Computed values

Q: What does HSE06 give for a (100) slab of MnFeCoNi (#119) (film 6.9 angstroms in thickness) (remark: doubtful)?
A: The electron work function is 4.38 eV.

Task: estimate the HISS result for a (010) slab of CuZn3Ga (#63) (film 17.2 angstroms in thickness).
Answer: electron work function 4.00 eV

Task: estimate the r2SCAN result for a (001) slab of AgInSn3 (#12) (film 11.6 angstroms in thickness).
Answer: electron work function 4.10 eV

Task: estimate the PBEsol result for a (100) slab of YMnFeGe2 (#119) (film 7.8 angstroms in thickness).
Answer: electron work function 4.17 eV